Simulation summary

C6H4BClFIO2 (space group P-1); r²SCAN+rVV10; heat of formation: -0.49 eV atom⁻¹
monoclinic C10H16O2 (space group P2_1, No. 4); r²SCAN+rVV10; heat of formation: -0.23 eV atom⁻¹
VS2Br2 (space group P-1); r²SCAN+rVV10; heat of formation: -0.82 eV atom⁻¹
triclinic C26H24Br2CoN4O8 (space group P-1, No. 2); r²SCAN+rVV10; heat of formation: -0.31 eV atom⁻¹
orthorhombic Au2Ni2Y5 (space group Cmce, No. 64); DFT (r2SCAN); heat of formation: -0.56 eV atom⁻¹
hexagonal CaGa6La2 (space group P6/mmm, No. 191); DFT (r2SCAN); heat of formation: -0.74 eV atom⁻¹
La2VN2 (space group C2/m); DFT (r2SCAN); heat of formation: -1.21 eV atom⁻¹
monoclinic Li2NpS6Y2 (space group C2/m, No. 12); DFT (r2SCAN); heat of formation: -2.03 eV atom⁻¹
tetragonal AlNNiSc (space group P4/nmm, No. 129); DFT (r2SCAN); heat of formation: -1.05 eV atom⁻¹
monoclinic I4RbU (space group C2/m, No. 12); r²SCAN+rVV10; heat of formation: -1.35 eV atom⁻¹
LiYP4O12 (space group C2/c); DFT (r2SCAN); heat of formation: -2.67 eV atom⁻¹
orthorhombic CrW2 (space group Cmcm, No. 63); DFT (r2SCAN); heat of formation: 0.14 eV atom⁻¹